Computed values

With CCSD(T)//ωB97X-D3(BJ), we obtain for gaseous SrF (name: strontium monofluoride) (remark: not checked against measurements) an IE_v of 5.47 eV, an adiabatic ionization potential of 5.40 eV, a vertical electron affinity EA_v of 0.98 eV, an EA_adiab of 0.99 eV and a vertical photodetachment energy of the anion of 1.03 eV. With DFT (PBEsol), we obtain for vacancy-mediated fluorine diffusion on the oxygen sublattice in baddeleyite-type hafnium oxide (path: the lowest for long-range travel within one plane, charge +3) (remark: the pair may not be bound; a rival form or path lies close; not checked against measurements) a lowest principal value of the migration dipole tensor, P_saddle − ⟨P_ground⟩ with the ground state averaged over its orientations (positive when it dilates the lattice) of -8.5 eV, an intermediate principal component of the activation elastic dipole, saddle point minus orientation-averaged ground state (positive if it expands the crystal) of -1.7 eV and a highest principal value of the activation elastic dipole tensor (saddle point minus orientation-averaged ground state, positive for expansion) of 1.8 eV. Calculations on the gas-phase dissociation CHCl⁻ → CCl⁻ + H with ωB97M-V//ωB97X-D3(BJ) (remark: not checked against measurements) yield a D(0 K) of 3.38 eV. With r2SCAN meta-GGA, we obtain for one impact of a neutral 6.8 eV Xe atom on clean Pt(111) (incident at 30° from the normal, on a line that passes 0.41 Å from Pt at the top and 0.81 Å from Pt 2.3 Å below the top, slab at 0 K, at the moment of the greatest force on the projectile) (remark: not checked against measurements; one trajectory, not a mean) a potential energy change ΔE_pot from the resting slab and far-off projectile of 4.33 eV.